1. Mg2Pb2SnS5 in R-3m, (11-20) surface, 5.9 Å film: PBEsol computed band gap 0.47 eV
2. Fe$_{2}$Pt$_{3}$ in #43: PBEsol+DMFT largest lasting moment of a d shell in the paramagnet 2.722 μB, largest instantaneous moment of a d shell 2.913 μB